DFT-PBEsol predicts that Ge2Sb2S5 (Cm) (+0.8% uniaxial strain along [001]) has a volume of 22.5 Å³ per atom.
PW91 gives Ga4PAsSb2 (Cm) (-0.8% biaxial strain in the (001) plane) a volume of 25.6 Å³ per atom.